First-principles data

[RPBE at r²SCAN's lattice] HfZrO4 in Pc, N on O's site next to Si on Hf's site, polar orthorhombic phase, Hf and Zr in alternate (001) planes, charge +2, at a 4-fold site of O, C1 symmetry: d(N–O) at the defect = 1.379 angstrom, interatomic distance d_Si–O from the defect Si, averaged over 3 adjacent O atoms = 1.664 angstrom